{"formula": "Zr2CN", "sg": "P4/mmm", "xc": "GGA-PBEsol", "lattice constant a [Å]": 3.261, "c lattice constant [Å]": 4.609, "calculated density [g/cm3]": 7.061, "average nearest-neighbor distance ⟨dNN⟩ [Å]": 2.305, "shortest interatomic contact [Å]": 2.305}
{"formula": "lanthanum trialuminide", "case": "slab cut parallel to the (0001) plane, thickness t ≈ 9 Å", "xc": "GGA-PBEsol", "lattice constant a [Å]": 6.603, "average nearest-neighbor distance ⟨dNN⟩ [Å]": 2.850, "thickness between the outermost atoms [Å]": 6.786}
{"formula": "ordered In0.5Al0.5As", "sg": "R3m", "case": "substitutional Zn impurity at the In site, -1.2% biaxial strain in the (0001) plane (cubic {111}), 1 in 7 substituted", "xc": "GGA-PBE", "lattice constant a [Å]": 4.156, "c lattice constant [Å]": 20.68, "average of the 4 shortest interatomic distances from the doping site [Å]": 2.469, "volume change per atom [%]": -0.407}
{"formula": "WMoSi4", "sg": "Imma", "case": "Mn substituting for W, 25% Mn", "xc": "GGA-PBEsol", "lattice constant a [Å]": 4.497, "unit cell dimension b [Å]": 7.769, "c lattice constant [Å]": 8.995, "average of the 10 shortest interatomic distances from the doping site [Å]": 2.555, "volume change per atom [%]": -1.651}
{"formula": "Si2CGe", "sg": "Cm", "xc": "GGA-PBEsol", "lattice constant a [Å]": 17.90, "unit cell dimension b [Å]": 3.393, "c lattice constant [Å]": 6.214}
{"formula": "iron diindium tetrasulfide", "sg": "I41/amd", "case": "substitutional Cr impurity at the Fe site, on 1 of 4 sublattice sites", "xc": "GGA-PBE", "lattice constant a [Å]": 7.556, "c lattice constant [Å]": 10.71, "average of the 4 shortest interatomic distances from the doping site [Å]": 2.388, "volume change per atom [%]": 0.700}
{"formula": "21R-carborundum", "lab value": "a = 3.08, c = 52.89 Å (21R)", "xc": "GGA-PBEsol", "lattice constant a [Å]": 3.081, "c lattice constant [Å]": 52.90}
{"formula": "dimagnesium silicide", "sg": "Fm-3m", "case": "substitutional Al impurity at the Mg site, on 1 of 32 sublattice sites", "xc": "r²SCAN", "lattice constant a [Å]": 6.323, "average of the 4 shortest interatomic distances from the doping site [Å]": 2.635, "volume change per atom [%]": -0.727}
{"formula": "zinc metavanadate", "sg": "C2", "case": "substitutional Ti impurity at the vanadium site, on 1 of 8 sublattice sites", "xc": "GGA-PBE", "lattice constant a [Å]": 10.34, "unit cell dimension b [Å]": 3.671, "c lattice constant [Å]": 6.939, "average of the 2 shortest interatomic distances from the doping site [Å]": 1.782, "volume change per atom [%]": 2.317}
{"formula": "HfZrTiN3", "sg": "P3m1", "case": "substitutional W impurity at the Ti site, on 1 of 4 sublattice sites", "xc": "GGA-PBE", "lattice constant a [Å]": 3.175, "c lattice constant [Å]": 7.690, "average of the 6 shortest interatomic distances from the doping site [Å]": 2.214, "volume change per atom [%]": 0.113}
{"formula": "BiYO3", "sg": "P3m1", "xc": "GGA-PBE", "lattice constant a [Å]": 3.761, "c lattice constant [Å]": 6.044, "calculated density [g/cm3]": 7.758, "average nearest-neighbor distance ⟨dNN⟩ [Å]": 2.326, "shortest interatomic contact [Å]": 2.274}
{"formula": "lanthanum yttriate", "sg": "Cm", "xc": "GGA-PBE", "lattice constant a [Å]": 13.77, "unit cell dimension b [Å]": 3.775, "c lattice constant [Å]": 9.103, "conventional-cell β [deg]": 103.6}
{"formula": "Si7C6Ge", "sg": "Cm", "case": "Al substituting for Si (site 2 of 7), 14.3% Al", "xc": "r²SCAN", "lattice constant a [Å]": 10.73, "unit cell dimension b [Å]": 3.110, "c lattice constant [Å]": 9.870, "average of the 4 shortest interatomic distances from the doping site [Å]": 2.044, "volume change per atom [%]": 2.077}
{"formula": "InGaSSe", "sg": "Cm", "case": "Cl substituting for S, 1 in 9", "xc": "PBE+D3(BJ)", "lattice constant a [Å]": 11.33, "unit cell dimension b [Å]": 3.915, "c lattice constant [Å]": 4.360, "average of the 3 shortest interatomic distances from the doping site [Å]": 2.761, "volume change per atom [%]": -2.326}
{"formula": "1T-PtSSe", "xc": "PBE+D3(BJ)", "lattice constant a [Å]": 3.677, "c lattice constant [Å]": 4.709, "calculated density [g/cm3]": 9.221, "average nearest-neighbor distance ⟨dNN⟩ [Å]": 2.450, "average interlayer spacing [Å]": 4.709}
{"formula": "RuIrO4", "sg": "P-421m", "case": "substitutional Bi impurity at the Ru site, on 1 of 4 sublattice sites", "xc": "r²SCAN", "lattice constant a [Å]": 4.561, "c lattice constant [Å]": 6.386, "average of the 6 shortest interatomic distances from the doping site [Å]": 2.127, "volume change per atom [%]": 4.535}
{"formula": "Hf2TiWSi8", "sg": "C222", "xc": "GGA-PBE", "lattice constant a [Å]": 8.433, "unit cell dimension b [Å]": 8.725, "c lattice constant [Å]": 4.892}
{"formula": "cubic barium dichloride", "lab value": "a = 7.34 Å (fluorite); BaCl2 (α, Pnma): density 3.86 g/cm³", "xc": "r²SCAN", "lattice constant a [Å]": 7.334, "calculated density [g/cm3]": 3.506, "average nearest-neighbor distance ⟨dNN⟩ [Å]": 3.176, "shortest interatomic contact [Å]": 3.176}
{"formula": "HfVGe", "case": "slab cut parallel to the (001) plane, with a thickness of about 7 Å, orientation given in the ordered crystal's own axes", "xc": "GGA-PBE", "lattice constant a [Å]": 3.723, "average nearest-neighbor distance ⟨dNN⟩ [Å]": 2.647, "thickness between the outermost atoms [Å]": 4.512}
{"formula": "orthorhombic copper germanium selenide", "lab value": "a = 5.55 Å (on the paper's own axes), density 5.57 g/cm³", "xc": "GGA-PBE", "lattice constant a [Å]": 4.045, "unit cell dimension b [Å]": 11.87, "c lattice constant [Å]": 5.590, "calculated density [g/cm3]": 5.404, "average nearest-neighbor distance ⟨dNN⟩ [Å]": 2.418, "shortest interatomic contact [Å]": 2.411}
{"formula": "ordered Ge0.75Si1.25C", "sg": "Pm", "xc": "r²SCAN", "lattice constant a [Å]": 4.871, "unit cell dimension b [Å]": 3.001, "c lattice constant [Å]": 11.18, "calculated density [g/cm3]": 4.132, "average nearest-neighbor distance ⟨dNN⟩ [Å]": 1.933, "conventional-cell β [deg]": 92.28}
{"formula": "pyrite-type NiS2", "sg": "Pa-3", "case": "Sn substituting for Ni, 1 in 8", "xc": "GGA-PBEsol", "lattice constant a [Å]": 5.633, "average of the 6 shortest interatomic distances from the doping site [Å]": 2.606, "volume change per atom [%]": 6.289}
{"formula": "ordered Si0.5Ge0.5", "sg": "Cm", "xc": "GGA-PBEsol", "lattice constant a [Å]": 6.809, "unit cell dimension b [Å]": 3.931, "c lattice constant [Å]": 16.19}
{"formula": "Al3GaAs4", "sg": "P3m1", "xc": "GGA-PBEsol", "lattice constant a [Å]": 4.001, "c lattice constant [Å]": 13.15, "calculated density [g/cm3]": 4.101, "average nearest-neighbor distance ⟨dNN⟩ [Å]": 2.453, "average distance from Ga to its 4 nearest neighbors [Å]": 2.456}
{"formula": "ordered In0.5Ga0.5AlO3", "sg": "R3", "xc": "GGA-PBEsol", "lattice constant a [Å]": 5.022, "c lattice constant [Å]": 13.34}
{"formula": "ordered In0.5Al0.5P0.75As0.25", "sg": "Pm", "xc": "GGA-PBEsol", "lattice constant a [Å]": 7.000, "unit cell dimension b [Å]": 4.044, "c lattice constant [Å]": 7.019}
{"formula": "HgSnCO", "sg": "R3m", "xc": "GGA-PBE", "lattice constant a [Å]": 3.618, "c lattice constant [Å]": 18.20, "calculated density [g/cm3]": 8.387, "average nearest-neighbor distance ⟨dNN⟩ [Å]": 2.109, "shortest interatomic contact [Å]": 2.036}
{"formula": "ZnTiAs2S8", "sg": "C2", "xc": "r2SCAN+D3(BJ)", "lattice constant a [Å]": 10.93, "unit cell dimension b [Å]": 8.038, "c lattice constant [Å]": 6.100, "calculated density [g/cm3]": 3.220, "average nearest-neighbor distance ⟨dNN⟩ [Å]": 2.197, "conventional-cell β [deg]": 90.85}
{"formula": "Ag2CuAl", "sg": "P3m1", "xc": "GGA-PBEsol", "lattice constant a [Å]": 2.830, "c lattice constant [Å]": 8.670, "calculated density [g/cm3]": 8.457, "average nearest-neighbor distance ⟨dNN⟩ [Å]": 2.620, "shortest interatomic contact [Å]": 2.519}
{"formula": "ordered Zr0.5Ti0.5SiO4", "sg": "Pm", "xc": "GGA-PBEsol", "lattice constant a [Å]": 5.068, "unit cell dimension b [Å]": 5.771, "c lattice constant [Å]": 7.729, "conventional-cell β [deg]": 90.22}
{"formula": "Li3TlTe3", "sg": "Pm-3m", "xc": "GGA-PBE", "lattice constant a [Å]": 6.025, "calculated density [g/cm3]": 4.616, "average nearest-neighbor distance ⟨dNN⟩ [Å]": 3.013, "average distance from Li to its 4 nearest neighbors [Å]": 3.013}
{"formula": "HfZr2Ti3N6", "sg": "P3m1", "case": "substitutional O impurity at the N site (site 2 of 6), 16.7% O-doped", "xc": "GGA-PBE", "lattice constant a [Å]": 3.128, "c lattice constant [Å]": 15.39, "average of the 6 shortest interatomic distances from the doping site [Å]": 2.299, "volume change per atom [%]": 0.479}